r2SCAN+SOC predicts that a B_Si center (site 1 of 2) in Ta2MoSi2C5 (P3m1) (on 1 of 8 sublattice sites) (remark: doubtful: it includes the strain energy of another functional's geometry) has an energy of substitution of 1.9 eV.
PET-MAD-S 1.6 (machine-learned potential) predicts that Sc substituting for Nb (site 2 of 3) in Nb5Ir4Zn (P4/mmm) (1 in 20) has an energy of substitution of -0.5 eV.
r2SCAN-L predicts that a Pb_Al center (next to 6 Al, 2 Cu and 6 Ru) in Ru5CuAl6 (C2/m) (on 1 of 12 sublattice sites) (remark: doubtful: it includes the strain energy of another functional's geometry) has an energy of substitution of 3.2 eV.
DFT (PBEsol) predicts that a Zn_Ag center in YAg2Al (Fm-3m) (on 1 of 32 sublattice sites) (remark: doubtful) has an energy of substitution of -0.2 eV.
hybrid DFT (HSE06) gives a Ge_Si center in X1-Lu2SiO5 (on 1 of 4 sublattice sites) an energy of substitution of 3.7 eV.
DFT (LDA) predicts that a Si_Ga center (site 2 of 2) in In3Ga2AsSb4 (C2) (on 1 of 6 sublattice sites) (remark: doubtful: it includes the strain energy of another functional's geometry) has an energy of substitution of 1.2 eV.
DFT (r2SCAN) predicts that a S_O center (site 1 of 3) in double perovskite MgLa2HfO6 (on 1 of 24 sublattice sites) (remark: doubtful: the cell isn't fully relaxed) has an energy of substitution of 4.0 eV.
r2SCAN+SOC gives a W_Cu center in L10 AuCu (on 1 of 16 sublattice sites) an energy of substitution of 2.5 eV.